{"formula": "monoclinic HfO2", "sg": "P21/c", "case": "W on Hf's site next to interstitial H, net spin 2 μB at charge +1 and 1 μB at charge 0, in a metastable form at charge +1", "xc": "HSE", "remark": "a lower electronic state was found; the host also self-traps holes; such energies were too low in their lab check", "vertical emission energy if radiative (hole capture at charge 0) [eV]": 0.52}
{"formula": "anatase TiO2", "sg": "I41/amd", "case": "chromium-for-titanium substitution, total spin moment of 2 μB in the 0 charge state and 3 μB in the -1 charge state", "xc": "HSE", "remark": "such energies were too low in their lab check", "vertical emission energy if radiative (electron capture at charge 0) [eV]": 0.70, "vertical photoionization energy (electron release from charge -1) [eV]": 2.89}
{"formula": "bixbyite Sc2O3", "case": "magnesium-for-scandium substitution, Sc site in a shell of 6 O, mean radius 2.12 Å, charge states 0 and -1 with net moments of 1 μB and 0 μB respectively, the 0 state being metastable", "xc": "DD-r²SCAN", "remark": "the same atoms are lower as another defect; such values missed their lab check", "vertical emission energy if radiative (electron capture at charge 0) [eV]": 4.01, "vertical photoionization energy (hole release from charge 0) [eV]": 2.71}
{"formula": "beta-Ga2O3", "case": "vacancy on the gallium sublattice complexed with a fluorine-for-oxygen substitution, Ga site: 4-fold O coordination, mean distance 1.84 Å, O site: 3-fold Ga coordination, mean distance 1.91 Å, net moment 2 μB (q = 0) and 1 μB (q = -1)", "xc": "r²SCAN", "remark": "such energies were too low in their lab check", "vertical emission energy if radiative (electron capture at charge 0) [eV]": 1.51}
{"formula": "HfZrO4", "sg": "Pc", "case": "aluminum-for-hafnium substitution, total spin moment of 1 μB in the 0 charge state and 0 μB in the -1 charge state", "xc": "DD-r²SCAN", "remark": "the same atoms are lower as another defect; such values missed their lab check", "vertical emission energy if radiative (electron capture at charge 0) [eV]": 3.30, "vertical photoionization energy (electron release from charge -1) [eV]": 6.20}
{"formula": "corundum (Al2O3)", "case": "hydrogen at an interstitial site complexed with a fluorine-for-oxygen substitution, total spin moment of 1 μB in the +1 charge state and 0 μB in the 0 charge state", "xc": "HSE", "remark": "one charge is never the lowest (negative U); such energies were too low in their lab check", "vertical emission energy if radiative (electron capture at charge +1) [eV]": 1.48, "vertical photoionization energy (electron release from charge 0) [eV]": 7.18, "vertical emission energy if radiative (hole capture at charge 0) [eV]": 0.93, "vertical photoionization energy (hole release from charge +1) [eV]": 6.64}
{"formula": "4H-SiC", "sg": "P63mc", "case": "magnesium-for-silicon substitution complexed with a carbon-on-silicon antisite defect, Si(h) and Si(k) sites, total magnetization 3 μ_B (q = +1) and 2 μ_B (q = 0)", "xc": "HISS", "remark": "the spin is unsure; such values missed their lab check", "vertical emission energy if radiative (electron capture at charge +1) [eV]": 2.73, "vertical photoionization energy (electron release from charge 0) [eV]": 3.57, "vertical emission energy if radiative (hole capture at charge 0) [eV]": 0.11, "vertical photoionization energy (hole release from charge +1) [eV]": 0.95}
{"formula": "cubic Y2O3", "sg": "Ia-3", "case": "copper-for-yttrium substitution, on Y bonded to 6 O at 2.28 Å on average, magnetization 1 μB per cell at charge -1 and 0 μB per cell at charge -2", "xc": "HSE", "remark": "it has rearranged away from the named sites; such energies were too low in their lab check", "vertical emission energy if radiative (electron capture at charge -1) [eV]": 0.59, "vertical photoionization energy (electron release from charge -2) [eV]": 3.77}